Simulation summary

K4ZnAsP [R3m] | RPBE (remark: doubtful: it includes the strain energy of another functional's geometry) | enthalpy of mixing ΔH_mix from the R-3m end members K4ZnAs2 and K4ZnP2 0.986 meV/atom